First-principles data

| compound | symmetry | theory | computed energy band gap [eV] | observed |
|---|---|---|---|---|
| Bi3AlMo2O12 | C2/c | HSE | 3.8 | - |
| AlNi2Y6 | No. 71 | r²SCAN | 0.0 | - |
| Ga2VZr6 | No. 189 | r²SCAN | 0.0 | - |
| Au3PdY2 | No. 25 | r²SCAN | 0.0 | - |
| Zn2Pd4MgY | No. 166 | r²SCAN | 0.0 | - |
| PtZn2Li3O6 | No. 12 | HSE | 0.0 | - |
| costibite (CoSbS) | - | HSE | 0.6 | CoSbS (pararammelsbergite type, Pbca): band gap = 0.5 eV (thermal gap, from data above 600 K, resistivity vs temperature) |
| Ti6InBi | Pm-3 | r²SCAN | 0.0 | - |
| WYbRa2O6 | No. 225 | HSE | 0.7 | - |
| TlKSiF6 | No. 149 | HSE | 6.7 | - |
| GaTiV2O6 | R3 | r2SCAN+U | 0.5 | - |
| Rb2AcNpO6 | Fm-3m | HSE | 3.0 | - |
| AcMn2I8 | C2/m | r2SCAN+U+rVV10 | 1.0 | - |
| Pb2VOF6 | C2/c | HSE | 4.0 | - |
| C18H38N4O7 | No. 5 | HSE | 6.4 | - |
| Pd4Ba3As4 | No. 12 | HSE | 0.0 | - |
| In7IrVO8 | F-43m | HSE | 1.8 | - |
| Ac2SrH4S2 | No. 139 | HSE | 2.2 | - |
| AlGa2Zn | No. 123 | r²SCAN | 0.0 | - |
| C14H16O3S | No. 2 | r2SCAN+rVV10 | 3.6 | - |
| Au2CaGe | No. 63 | HSE | 0.0 | - |
| TlF | Pbcm | HSE | 3.6 | - |
| SnInSrH | No. 156 | HSE | 0.8 | - |
| TaNp3U2N6 | No. 12 | HSE | 0.0 | - |